First-principles data

| crystal | space group | case | method | remark | result | expt. |
|---|---|---|---|---|---|---|
| Ag<sub>2</sub>S | No. 63 | (010) surface plane, 13.9 Å thick layer | PBEsol | - | electron affinity χ 4.68 eV | Ag2S (P21/c): electron affinity = 3.66 eV |
| NbZrCN | No. 160 | (11-20) surface plane, 8.0 Å thick layer | PBEsol | - | surface energy γ 3.06 J m⁻² | - |
| Au<sub>3</sub>W | No. 225 | - | AM05 | doubtful | density of states within about 0.4 eV of the Fermi energy 0.837 states/eV per atom | - |
| willemite-II Si<sub>3</sub>N<sub>4</sub> | No. 220 | C atom occupying a N lattice site (C<sub>N</sub>), 6.25% C doping | LDA | - | net spin magnetic moment per cell 1 μB; largest single-site spin moment (m<sub>max</sub>) 0.357 μB | - |
| Al3PAsSb | P3m1 | (11-20) surface, 4.1 Å film | HSE06+D3(BJ) | - | electron affinity χ 3.46 eV | - |
| ZrSnSe4 | C2/m | - | PBE+D3(BJ) | without LO-TO splitting | highest phonon wavenumber at q = 0 (without LO–TO splitting) 244 cm^-1 | - |
| AlH<sub>3</sub> | No. 167 | (11-20) surface plane, 9.0 Å thick layer | PBE0@PBE | - | electron affinity χ 3.94 eV | - |
| potassium rubidium chloride (K2RbCl3) | I4/mmm, #139 | - | PET-MAD-S 1.6+D3(BJ) (machine-learned potential) | - | volume per atom 32.0 Å³/atom | - |
| ReMoS<sub>2</sub>Te<sub>2</sub> | No. 44 | W atom occupying a Mo lattice site (W<sub>Mo</sub>), substituted fraction x = 1/4 | r2SCAN | - | density of states within about 0.4 eV of the Fermi energy 0.387 states/eV per atom | - |
| Ga<sub>5</sub>AlAs<sub>6</sub> | No. 157 | - | GFN1-xTB (tight binding) | - | volume per atom 23.6 Å³/atom | - |
| W<sub>2</sub>Sn<sub>2</sub>S<sub>4</sub>Te<sub>3</sub>Se | No. 156 | - | rVV10 | - | volume per atom 24.9 Å³/atom | - |
| NiZr | - | (001) thin film, roughly 8 Å in thickness, outermost Ni sites occupied by Pt | PBE | - | vacuum work function 4.19 eV | - |
| YSi2NbO8 | I-4 | P substituting for O (site 1 of 2), 1 in 16 | PBEsol | - | unit cell dimension c 11.26 Å; average distance from the dopant site to its nearest neighbor 1.775 Å; change in average atomic volume 10.84 % | - |
| ordered Ge<sub>0.3</sub>Si<sub>0.7</sub> | No. 44 | - | PBEsol | doubtful: it includes the strain energy of another functional's geometry | formation energy from the elements 0.01 eV atom⁻¹ | - |
| ordered In<sub>0.5</sub>Ga<sub>0.5</sub>Bi | No. 166 | (11-20) surface plane, 6.4 Å thick layer | PBE | doubtful | density of states within about 0.2 eV of the Fermi energy 0.549 states/eV per atom | - |
| pyrite PdSe<sub>2</sub> | - | (010) surface plane, 12.5 Å thick layer | LDA | doubtful | density of states within about 0.2 eV of the Fermi energy 0.492 states/eV per atom | - |
| MoReSe4 | Cm | sheet, 1 layer | LDA | - | vacuum work function 4.60 eV | - |
| Ge<sub>4</sub>S<sub>2</sub>SeTe | No. 6 | 2D sheet, 2L | HSE06@PBE | doubtful | ionisation energy 4.62 eV | - |
| Pb<sub>3</sub>S<sub>2</sub>Se | No. 139 | P atom occupying a S lattice site (P<sub>S</sub>), substituted fraction x = 1/10 | PBEsol | - | substitution energy E<sub>sub</sub> 1.77 eV | - |
| MoW<sub>2</sub> | No. 164 | neutral antisite W on the Mo sublattice (W<sub>Mo</sub>), calculated in a cell of 27 atoms | LDA | - | density of states within about 0.4 eV of the Fermi energy 0.523 states/eV per atom | - |
| FeTa2O6 | P42/mnm | (100) surface, 9.6 Å film | PBEsol | - | avg. NN distance r<sub>NN</sub> 1.924 Å; film thickness (nucleus to nucleus) 9.260 Å; shortest nearest-neighbor distance 1.851 Å | - |
| Mo<sub>4</sub>SeS<sub>3</sub>Te<sub>4</sub> | - | neutral Mo vacancy (V<sub>Mo</sub>) (next to 2 S, 1 Se and 3 Te) in a sheet, calculated in a cell of 36 atoms | r2SCAN | doubtful: the moment doesn't fit the electron count, so bands are partly filled on this k-mesh | net spin magnetic moment per cell 1.492 μB; largest single-site spin moment (m<sub>max</sub>) 0.232 μB | - |
| ordered MoS<sub>1.5</sub>Te<sub>0.5</sub> | No. 11 | 2D sheet, 1 monolayer | PBE+D3(BJ) | doubtful | ionisation energy 5.03 eV | - |
| PdNi<sub>3</sub>GeSi<sub>3</sub> | No. 6 | - | PBEsol | - | crystal density 7.102 g cm⁻³; avg. NN distance r<sub>NN</sub> 2.313 Å; unit cell dimension a 5.305 Å; lattice parameter b 3.375 Å; unit cell dimension c 5.738 Å; angle between the a and c axes of the conventional cell 90.05 degrees | - |